Calculated properties

- HfSiO<sub>4</sub> [No. 141], zirconium replacing silicon (ZrSi): r²SCAN (remark: this charge state isn't settled) distance between Zr and its nearest neighbor O in the -4 charge state 1.97 Å, magnitude of the Zr displacement from its lattice site for defect charge -4 0.34 Å